Simulation summary

r²SCAN+rVV10//rev-vdW-DF2 gives the reaction Ru(cymene)(tmm)* → Ru(CH2C(CH)CH2)(cymene)* + H* on Ru(0001) precovered with 5.0 H per nm² (1.59 nm² cell, cymene: p-cymene, tmm: trimethylenemethane) (remark: the same calculation in rev-vdW-DF2 missed its lab check on clean surfaces' barriers; the search may have missed a lower arrangement of the layer; the clean surface's value is doubtful) a TS energy shift, covered minus clean surface, gas-referenced of 0.33 eV.

RPBE predicts that a single adatom of Ru on Co(0001) with one quarter of its top-layer sites taken by Ag (remark: the added element's arrangement is assumed) has an energy change for site exchange with a surface atom of -1.435 eV.